formula; symmetry; case; theory; conduction-band effective mass [m₀]
C₃Si; Fmm2; -; LDA; 0.40
AlGaO₆Y₂; R3̄; -; WC; 1.88
Al₂O₅P; P1̄; -; r2SCAN; 1.46
ScAl4InN6; C2/m; -; SCAN; 0.60
Bi₂SSb₂Se₃Te₂; Pm; two-dimensional crystal, thickness of 2 layers; PBE+D3(BJ); 0.11
2H-MoTe2; P63/mmc; sheet, 3 layers; LDA; 0.53
O₄SiTi; Cmmm; -; PBE; 0.84
CdInGaSe4; P222; -; PBEsol; 0.12